r2SCAN-L gives HfNi3Si4 [Pm, #6] (ε_biax = -1.5% in the (010) plane) a volume of 13.5 A^3/atom.

GW (G0W0 from r2SCAN) predicts that Sc2In2N3F3 [C2, #5] has a computed energy gap of 2.97 eV.

PBEsol predicts that InGa3Al2N6 [R3, #146] has a volume of 11.7 A^3/atom.

LAK gives a two-dimensional (2D) nanosheet of ordered SnSe0.5Te0.5 (remark: doubtful: it relaxed to a cell whose proportions differ from the given one's by over 8%) a computed energy gap of 1.62 eV.

RS-DDH gives Cl [Cmce, #64] (at 3 GPa) a computed energy gap of 4.85 eV.

HSE06 gives Zr3TiSe8 [Imm2] an energy relative to the Cmmm ordering of 1.393 meV per atom.

PBEsol gives Li7TaO6 [R3, #146] (ε_biax = -0.5% in the (10-10) plane) a volume of 9.1 A^3/atom.

AM05 predicts that VOF2 [C2/c] has a volume of 11.8 A^3/atom.

PBEsol predicts that ordered Cu2HgSi0.5Ge0.5S2Se2 [P1, #1] (at 2 GPa) (remark: doubtful: the gap is so narrow that the bands may be crossed or inverted) has a computed direct band gap of 0.056 eV.

evGW@r2SCAN gives K2CaBr4 [I4/mmm, #139] (at the lattice parameters of Rb2CaBr4) a computed energy gap of 7.38 eV.

HSE06 predicts that AgZnAsO4 [I-4, #82] has a computed energy gap of 2.81 eV.

HSE06 gives ordered Mg0.125Cd0.875S0.5Se0.5 [P3m1, #156] a computed direct band gap of 1.742 eV.

r2SCAN+rVV10 gives C21H12OTe2 [P2/c, #13] a hole conductivity effective mass (directional harmonic mean) of 1.053 m0.

PBEsol gives TiTe3Se [Ama2, #40] a lowest zone-center optical phonon frequency (negative if imaginary) of 62.93 cm^-1.

evGW0@PBEsol predicts that ZnY2SiN4 [I-42m] has a computed direct band gap of 2.812 eV.

vdW-DF-cx predicts that SnFBr [P2_1/m, #11] has a me* of 0.30 m0.